{"formula": "product complex of the gas-phase ligand exchange Rh(hfac)(CO)2 + SiH(CH3)3 → RhH(CO)2 + Si(CH3)3(OC(CF3)(CHC(CF3)(O)))", "case": "singlet; hfac: hexafluoroacetylacetonate", "xc": "ωB97X-D3(BJ)", "interatomic distance R(Rh-O) for the bond cleaved during the reaction [Å]": 2.16, "Rh–O Mayer BO (bond cleaved in the reaction)": 0.20, "interatomic distance R(Si-H) for the bond cleaved during the reaction [Å]": 3.67, "Si–H Mayer BO (bond cleaved in the reaction)": 0.00, "d(Rh–H) for the bond formed by the reaction [Å]": 1.61, "Rh–H Mayer BO (bond made in the reaction)": 0.79}